DFT results

HSE06 run on Au adatom defect in free-standing monolayer WSi₂N₄ (remark: such sites, shapes and spins missed their lab check) finished: vertical height of Au above the outermost atomic layer of the monolayer, charge state 0 = 2.60 angstrom, Au Bader charge, charge state 0 = -0.07 e, total spin magnetisation (q = -1) = 0.0 μ_B, separation between the Au atom and its closest neighbour, Si, for q = -1 = 2.30 angstrom, vertical height of Au above the outermost atomic layer of the monolayer, charge state -1 = 2.83 angstrom, Au Bader charge, charge state -1 = -0.68 e